Simulation summary

1. SrNi2Ag3 (P6/mmm), -1% biaxial strain in the (0001) plane: DFT-PBEsol E_strained − E_unstrained 1.882 meV/atom, direction-averaged in-plane stress σip (positive for tension) -1.709 GPa
2. Hf1 S4 Sn1 (P2/m): PET-MAD-S 1.6+D3(BJ) (machine-learned potential) softest optical mode frequency at q = 0 (negative if unstable) 60.93 cm^-1